At the DD-PBE0 level, F_O in amorphous In-Ga-Zn-O (In:Ga:Zn = 10:1:1) (remark: a learned potential made the glass; not checked against measurements) shows a standard deviation over sites of the reaction energy of filling the O vacancy (from ½F2, charge +2 when empty and +1 when filled, Fermi level at the conduction band minimum) of 0.30 eV.